DFT results

monoclinic NiSbS<sub>3</sub> (space group C2/m, no. 12); r2SCAN; shear modulus: 21 GPa; Young's modulus: 53 GPa
monoclinic Au<sub>2</sub>InGa (space group P2<sub>1</sub>/m, no. 11); r2SCAN+rVV10; shear modulus: 24 GPa; Young's modulus: 66 GPa
orthorhombic V<sub>4</sub>SiC<sub>2</sub> (space group Cmcm, no. 63); PBEsol; shear modulus: 126 GPa; Young's modulus: 324 GPa
InGaAsP (space group R3m); r2SCAN; shear modulus: 39 GPa; Young's modulus: 100 GPa
monoclinic Mo<sub>4</sub>N<sub>3</sub> (space group C2/m, no. 12); r2SCAN; shear modulus: 156 GPa; Young's modulus: 404 GPa
trigonal Rh<sub>3</sub>CuAl<sub>2</sub> (space group P-3m1, no. 164); r2SCAN; shear modulus: 103 GPa; Young's modulus: 266 GPa
PbSnS2 (space group Pmc21); r2SCAN+rVV10; shear modulus: 22 GPa; Young's modulus: 54 GPa
monoclinic RbSnS<sub>4</sub> (space group P2<sub>1</sub>/c, no. 14); r2SCAN+rVV10; shear modulus: 12 GPa; Young's modulus: 30 GPa
orthorhombic GdFe<sub>2</sub>GeC (space group Cmcm, no. 63); r2SCAN; shear modulus: 76 GPa; Young's modulus: 192 GPa
trigonal Hf<sub>36</sub>CuSn<sub>18</sub>P<sub>17</sub> (space group P-3m1, no. 164); r2SCAN; shear modulus: 35 GPa; Young's modulus: 95 GPa
orthorhombic EuRhIn (space group Pnma, no. 62); r2SCAN; shear modulus: 25 GPa; Young's modulus: 68 GPa
trigonal SrIrTeO<sub>6</sub> (space group P312, no. 149); r2SCAN; shear modulus: 46 GPa; Young's modulus: 121 GPa